First-principles data

| crystal | symmetry | method | volume [Å³ per atom] |
|---|---|---|---|
| Ba-Ag-Au-In compound Ba2Ag4Au3In | P-4m2, tetragonal | r²SCAN | 24.8 |